Computed values

At the TPSS level, neutral interstitial O (O_i) in tetragonal LiBSiO4 [I-4] (35-site supercell, all Δμ = 0 relative to the elemental phases) (remark: doubtful: it includes the strain energy of another functional's geometry) shows an E_form of 2.3 eV.